amorphous indium gallium oxide (In:Ga = 2:1 in atomic ratio) with interstitial oxygen, at a site where it rests at charge 0 as a peroxide ion, with O bonded to Ga at 2.14 Å, In at 2.24 Å, In at 2.44 Å, and O bonded to Ga at 2.05 Å, In at 2.23 Å, In at 2.40 Å, In at 2.63 Å by HSE06 (relaxed in HSE06) (remark: a learned potential made the glass; not checked against measurements, and a related check on crystals missed; one site in one model) → effective Hubbard correlation energy U of the defect -0.44 eV
indium gallium zinc oxide in P2/m, Ga-site Rh (Rh(Ga)), ordered cation distribution, stable (not metastable) configuration for each charge state by HSE06 (remark: not checked against measurements) → E(+/0) - E_VBM 1.50 eV, pressure derivative of the (+1/0) level position above the valence-band maximum -5 meV/GPa, ∂(E_CBM − ε(+1/0))/∂P 28 meV/GPa
rutile titanium dioxide, potassium substitutional on titanium by r2SCAN → d_min(K–O), q = +1 2.30 Å, off-center displacement of K (charge state +1) 1.23 Å, d_min(K–O), q = -1 2.29 Å, off-center displacement of K (charge state -1) 0.65 Å, d_min(K–O), q = -3 2.25 Å, off-center displacement of K (charge state -3) 0.19 Å
clean p(2×2)-reconstructed Ge(100) surface with asymmetric (buckled) dimers after uptake of 1.6 Br atoms/nm², 1.28 nm² slab cell by r2SCAN+rVV10 (remark: this method missed its lab check on level shifts) → VBM of the upper half of the slab vs. vacuum -5.46 eV, LUMO energy of the top half of the slab with respect to the vacuum level -4.96 eV
lone Cu adatom on a suspended 1T-PtSe₂ sheet, one layer thick, with a single Pt vacancy by RPBE on r2SCAN+rVV10 geometries (remark: the same calculation in r2SCAN+rVV10 missed its lab check; a much deeper state that heals the lattice may be missing; a lower state that displaces an atom of the sheet isn't counted) → E_bind at the most favourable binding site, free-atom reference, positive when bound 2.34 eV, energy at the global minimum site vs. adatom on the pristine sheet -1.14 eV
In-Ga-Zn oxide (amorphous, 2:1:1 metal atomic ratio), O atom (bonded to 3 In and 1 Ga; 2.87 Å from the defect) at an O vacancy holding two H (charge 0; as two H on metals; the missing O was bonded to 4 In; nearest metals In at 1.9 Å, In at 2.4 Å, In at 2.6 Å, In at 3.5 Å and In at 3.6 Å) by r2SCAN (remark: such values missed their lab check; a learned potential made the glass; includes a lasting rearrangement of the glass) → electric quadrupole coupling constant C_Q of the O-17 nucleus 3.86 MHz, electric field gradient asymmetry parameter 0.67
Sb(SiMe3)3 adsorbed on hydroxylated α-Al2O3(0001), with 15.3 bridging OH per nm², coverage 0.73 per nm², intact by r2SCAN+rVV10 → E_def(surface) 0.07 eV, energy cost of distorting the adsorbate from its free geometry to its adsorbed geometry 0.14 eV, interaction energy between the distorted adsorbate and distorted surface -1.17 eV, E_c^nl contribution to E_ads -0.70 eV
polar orthorhombic (Pca21) ZrO₂ with Gd on 6.25% of the cation sites and F on 3.12% of the anion sites, zero external stress, one Zr₃₀Gd₂O₆₂F₂ SQS supercell, one domain, index 1 for the long axis and 3 for the polar axis, pointing along P relative to fluorite by r2SCAN (remark: not checked against measurements) → elastic stiffness constant C11 333 GPa, elastic stiffness constant C22 375 GPa, elastic stiffness constant C33 372 GPa, elastic stiffness constant C23 126 GPa, elastic stiffness constant C13 101 GPa, elastic stiffness constant C12 131 GPa
In-Ga-Zn oxide (amorphous, 4:1:1 metal atomic ratio), O atom (of a hydroxyl; neighbours In at 2.06 Å (which has 5 O), In at 2.12 Å (6 O); H at 0.974 Å; 0.97 Å from the defect) at interstitial H (charge -1; as a hydroxyl; nearest metals Zn at 2.2 Å, In at 2.4 Å, In at 2.6 Å, Ga at 2.7 Å and Zn at 3.2 Å) by HSE06 on r2SCAN geometries (remark: such values missed their lab check; a learned potential made the glass; the structure isn't a minimum in HSE06; metals trap two of the electrons, and in HSE06 such forms are almost never as stable as charge +1; includes a lasting rearrangement of the glass) → electric quadrupole coupling constant C_Q of the O-17 nucleus 6.93 MHz, electric field gradient asymmetry parameter 0.63
atomic N adsorbed on aminated monoclinic HfO2(001), with 3.8 bridging NH2 and 3.8 bridging OH per nm², coverage 0.95 per nm² by rev-vdW-DF2//r2SCAN+rVV10 (remark: not checked against measurements; the surface is metastable, as it has a lower form; at best metastable, as a reacted form is lower in r2SCAN+rVV10; a bond of the surface opens) → E_slab+ads − E_slab − E_ads,free -1.91 eV, adsorption energy with respect to 1/2 N₂(g) 3.24 eV
m-phase ZrO₂ (P21/c) containing scandium at 12.5% and niobium at 12.5% of all cations, fully relaxed Zr₂₄Sc₄Nb₄O₆₄ supercell, one special quasi-random structure by r2SCAN+rVV10 (remark: not checked against measurements) → one third of the trace of the optical dielectric tensor 5.05
ruthenium monosilicide in Pm-3m by PBEsol on rescaled r2SCAN geometries (remark: not checked against measurements) → area-normalized bulk ballistic conductance G_bal/A along [1-10] at room temperature 0.451 ×10¹⁵ S/m²
2×1-reconstructed Si(001) with a single atomic layer of Ge at the surface, otherwise H-saturated, reaction PHC(CH3)3* → PH2* + CH2C(CH3)2(g) (β-hydride elimination; the group's β H atom goes to the P atom that bore the alkyl) at the two atoms of one dimer (Ge-PHC(CH3)3 and Ge-H), in-plane supercell area 2.36 nm² by r2SCAN+rVV10 → TS distance between the H and P atoms that become bonded 1.52 Å, transition-state interatomic distance of the C–H bond broken in the reaction 1.74 Å, TS bond length of the shorter of the two P–C bonds that are cleaved 2.06 Å, transition-state interatomic distance of the P–C bond broken in the reaction, larger of two values 2.48 Å, lower bound on the magnitude of the imaginary frequency at the transition state 1048 cm^-1
S vacancy with added 2 F near the interface of amorphous SiO2 on monolayer MoS2, 1.5 Å from interface 1 in monolayer MoS₂ by TASK (remark: one site in one model; a nearby site is lower; a lower state of another sort isn't counted; the defect moves or rebonds away from this site; includes a wider rearrangement of the stack; the same calculation in HSE06 missed its lab check) → trap energy above the valence band of 1L MoS₂, 0/-1 transition 1.05 eV
amorphous Ta₂O₅ with 4.7 OH per 100 Å² of surface, MoCl5 adsorbed on a full inhibitor layer of butylphosphonic acid (bound by BuPO3H2 + OH* → PC4H10O3* + H2O; 4.7 per nm²), less one molecule per cell,, in-plane cell area 1.27 nm² by transition-state theory on r2SCAN+rVV10 (remark: not checked against measurements; one patch of a glass that a learned potential made; the reference layer relaxed to a lower form; the slab has a lower form; with estimated vibrations) → k_B T² d ln k_des/dT for molecular desorption at 400 °C 1.13 eV, log10 of the desorption prefactor of the molecularly adsorbed species in s⁻¹ at 400 °C 16.9, log10 k_des (k_des in s⁻¹) for desorption of the intact molecule at 250 °C 6.0, log10 k_des (k_des in s⁻¹) for desorption of the intact molecule at 400 °C 8.5, log10 k_des (k_des in s⁻¹) for desorption of the intact molecule at 550 °C 10.0
*Mo(OH) → *MoO + *H on Mo₅Si₃(110) (Si-terminated) by harmonic transition-state theory on RPBE//rev-vdW-DF2 (remark: the barrier may be too low, as DFT didn't follow the whole path) → log10 of the forward rate coefficient in s⁻¹ at 200 °C 1.5, log10 of the forward rate coefficient in s⁻¹ at 300 °C 3.4, log10 of the forward rate coefficient in s⁻¹ at 400 °C 4.8, log10 of the reverse reaction rate per site in s⁻¹ at unit coverages and 300 °C 1.3
methylated a-SiO₂ representing SiOCH, with surface densities of 2.8 nm⁻² for Si-CH₃ and 1.4 nm⁻² for OH, reaction O-H* + SiMe2(NMe2)2 → O-SiMe2(NMe2)* + HNMe2 (SiMe2(NMe2)2 = bis(dimethylamino)dimethylsilane), in-plane cell area 1.45 nm² by r2SCAN+rVV10 (remark: one patch of a glass that a learned potential made; the slab may have a lower form) → q_B(reacting O, TS) from Bader charge analysis -1.61 e, q_B(reacting H, TS) from Bader charge analysis 0.49 e, q_B(reacting Si, TS) from Bader charge analysis 3.05 e, q_B(reacting N, TS) from Bader charge analysis -1.32 e
reaction Ru(C6H6)(chd)* + O* → Ru(chd)* + cyclo[CH(O)CHCHCHCHCH]* on Ru(0001), chd: 1,3-cyclohexadiene by harmonic transition-state theory on rev-vdW-DF2 (remark: this method missed its lab check on barriers; the path may rise further; only an estimate, as no saddle converged) → log10 of the forward rate constant in site⁻¹ s⁻¹ at 200 °C and unit coverages 0.4, log10 of the forward rate constant in site⁻¹ s⁻¹ at 300 °C and unit coverages 2.5, log10 of the forward rate constant in site⁻¹ s⁻¹ at 400 °C and unit coverages 4.0, log10 of the reverse reaction rate per site in s⁻¹ at unit coverages and 300 °C -7.0
TiSi2 in Fddd, free-standing 1.85 nm thick (010) film, with a the shortest axis and c the longest, 27 atomic layers, both faces Si-terminated and cut 0.72 Å above the next Ti layer, 300 K, current along [100] by PBEsol on rescaled r2SCAN geometries (remark: not checked against measurements) → Sharvin conductance per unit width 13.3 G₀/nm, Sharvin conductance per unit area 0.558 ×10¹⁵ S/m², ballistic conductance per area normalized to the bulk value 0.830, fraction of bulk conductivity at the same constant scattering time 0.577
bare Mo(110), reaction C2H5S* → C2H5* + S* at a full inhibitor layer of diethyl sulfide (bound by Et2S → C2H5S* + C2H5*; 2.6 per nm²), 1.54 nm² cell by transition-state theory on rev-vdW-DF2//r2SCAN+rVV10 (remark: r2SCAN+rVV10 missed its lab check on layers' densities and losses; other bonds change too; the reference surface relaxed to a lower form) → E_a(forward, 250 °C) in the Arrhenius rate law 0.48 eV, log10(k_f/s⁻¹) at 250 °C 8.8, log10 of the gross forward rate per site in s⁻¹ at 250 °C, not corrected for the reverse reaction 8.8
gas-phase reaction Si(iBu)F3 → SiHF3 + Me2C=CH2 by transition-state theory on r2SCAN-D4//PBE0-D3(BJ) (remark: not checked against measurements) → log10 of the high-pressure-limit rate constant in s⁻¹ at 200 °C -18.7, log10 of the high-pressure-limit rate constant in s⁻¹ at 300 °C -13.2, log10 of the high-pressure-limit rate constant in s⁻¹ at 400 °C -9.3
lead zirconate titanate 50/50 in R3m, Zr-site Cr (Cr(Zr)) by HSE06 (remark: less sure for a partly filled d or f shell; a charge may not be stable; the host's gap is unsure; this method missed its lab check) → E(2+/+) - E_VBM 0.74 eV, E_CBM - E(2+/+) 3.19 eV, E(+/0) - E_VBM 0.88 eV, donor ionization energy (+/0) 3.05 eV, acceptor ionization energy (0/−) 0.96 eV, E_CBM - E(0/−) 2.97 eV
dissociation of adsorbed Mo(CH₃NCH₂) into adsorbed Mo and adsorbed CH₃NCH₂ on the Si-terminated (112) surface of tetragonal MoSi₂ by rev-vdW-DF2 (remark: this method puts whole depositions too far uphill) → reaction energy with each species adsorbed separately 0.83 eV
vacant O site in amorphous In–Ga–Zn oxide (In:Ga:Zn = 3:2:1), site mean by DD-PBE0 + transition-state theory with r2SCAN prefactors (remark: a learned potential made the glass; not checked against measurements) → lg(k/s⁻¹) of lowest-barrier vacancy hopping at 100 °C in charge state +2 4.3, lg(k/s⁻¹) of lowest-barrier vacancy hopping at 250 °C in charge state +2 6.7, lg(k/s⁻¹) of lowest-barrier vacancy hopping at 400 °C in charge state +2 8.1
an isolated pair of neutral V and Ga atoms, lowest electronic state found by scalar-relativistic r2SCAN → E_HOMO at R = 0.25 Å -5.62 eV, E_HOMO at R = 0.3 Å -5.89 eV, E_HOMO at R = 0.35 Å -5.21 eV, E_HOMO at R = 0.4 Å -5.76 eV, E_HOMO at R = 0.45 Å -5.03 eV, E_HOMO at R = 0.5 Å -3.86 eV
gaseous Ru(NMe2)2⁻, quartet, anion of: bis(dimethylamido)ruthenium by PBE0-D3(BJ)//ωB97X-D3(BJ) (remark: a ground state's spin is unsure) → electronic energy difference E(doublet) − E(quartet) 0.07 eV
*SiH₂F → *SiH₂ + *F on NiSi₂(111) (Si-terminated) by optB88-vdW//rev-vdW-DF2 (remark: the same calculation in rev-vdW-DF2 missed its lab check) → activation energy from the adsorbed reactant 0.85 eV
solid Al2(OSiMe3)2Cl4, molecular crystal, space group P21/c, 2 formula units per primitive cell by rev-vdW-DF2 → ρ_calc 1.400 g/cm^3, unique-axis lattice constant 9.249 Å, lowest optic mode frequency at the Brillouin-zone centre 26 cm^-1
Zn at the Σ3(112)[1-10] symmetric tilt GB in fcc Cu, substitutional at Cu site, 3.19 solute atoms/nm² by r2SCAN + Landauer transport (remark: this method missed its lab check on pure metals' clean boundaries; may not be converged) → solute-induced increase in specific grain boundary resistance 0.017 fΩ m², resistance–area product (RA) 0.122 fΩ m², electron reflection coefficient R (mean) 12.1 %, areal Landauer conductance 0.9911 ×10¹⁵ S/m²
monoclinic ZrO2 in P21/c, Fe on Zr's site, charge +1, spin 5/2, about C1 symmetry, nucleus: Zr with 7 O at 2.04 to 2.29 Å, 3.15 Å from the atom with the most spin by HSE06 (remark: not checked against measurements) → e²qQ/h (⁹¹Zr) -22.5 MHz, asymmetry parameter η 0.21
interstitial O in amorphous In-Ga-Zn oxide (In:Ga:Zn = 2:1:2), at a site where it rests at charge 0 as a peroxide ion, with O bonded to Ga at 1.93 Å, In at 2.32 Å, In at 2.50 Å, and O bonded to Ga at 1.99 Å, Zn at 2.05 Å by HSE06 (relaxed in HSE06) (remark: a learned potential made the glass; not checked against measurements, and a related check on crystals missed; one site in one model; includes a lasting rearrangement of the glass) → effective Hubbard correlation energy U of the defect -0.86 eV
Ir(C₂H₄) adsorbed on Ir(111) already carrying 9.7 Zn adatoms per square nanometre, slab cell with a surface area of 1.03 nm² by r2SCAN+rVV10//rev-vdW-DF2 (remark: the same calculation in rev-vdW-DF2 missed its lab check on clean surfaces) → formation energy referenced to solid Ir and gas-phase CH₄ and H₂ 1.28 eV, change in adsorbate binding energy from the clean surface (positive = weakened, negative = strengthened) -0.92 eV